{"compound": "Os2PrB2", "space_group": "Fddd", "system": "(111) facet", "method": "RPBE", "RPBE activation energy for N2* dissociation [eV]": 1.43, "dissociative adsorption barrier of gas-phase N2 (RPBE) [eV]": 0.38, "E_ads(dissociated N2, adjacent fragments, RPBE) [eV]": -0.89, "N2 dissociation TS energy (RPBE) [eV]": 0.38, "DFT-RPBE adsorption energy E_ad of molecularly adsorbed N2 [eV]": -1.05}
{"compound": "Fe4SrKP4", "space_group": "Cmmm", "system": "(001) facet", "method": "RPBE", "RPBE activation energy for N2* dissociation [eV]": 1.83, "dissociative adsorption barrier of gas-phase N2 (RPBE) [eV]": 0.92, "E_ads(dissociated N2, adjacent fragments, RPBE) [eV]": -0.91, "N2 dissociation TS energy (RPBE) [eV]": 0.92, "DFT-RPBE adsorption energy E_ad of molecularly adsorbed N2 [eV]": -0.91}
{"compound": "SnPtTb", "space_group": "Pnma", "system": "(101) facet", "method": "RPBE", "RPBE activation energy for N2* dissociation [eV]": 2.22, "dissociative adsorption barrier of gas-phase N2 (RPBE) [eV]": 1.95, "E_ads(dissociated N2, adjacent fragments, RPBE) [eV]": 0.71, "N2 dissociation TS energy (RPBE) [eV]": 1.95, "DFT-RPBE adsorption energy E_ad of molecularly adsorbed N2 [eV]": -0.27}